Computed values

At the PET-MAD-S 1.6+D3(BJ) (machine-learned potential) level, rhombohedral C3H12GaN (R3m, rhombohedral) (at 8 GPa) (remark: without LO-TO splitting) shows a highest phonon wavenumber at q = 0 (without LO–TO splitting) of 3145 cm^-1.

At the MACE-MPA-0 (machine-learned potential) level, tetragonal CaAuGa6 (P4/mmm, tetragonal) (remark: without LO-TO splitting) shows a highest phonon wavenumber at q = 0 (without LO–TO splitting) of 219 cm^-1.

At the SevenNet-0 (machine-learned potential) level, tetragonal MnRh2In (P4/mmm, tetragonal) (under biaxial strain of -2% in the (001) plane) (remark: without LO-TO splitting) shows a highest phonon wavenumber at q = 0 (without LO–TO splitting) of 214 cm^-1.

According to rVV10, monoclinic HfVSe2Te2 (Cm, monoclinic) (remark: without LO-TO splitting) has a highest phonon wavenumber at q = 0 (without LO–TO splitting) of 232 cm^-1.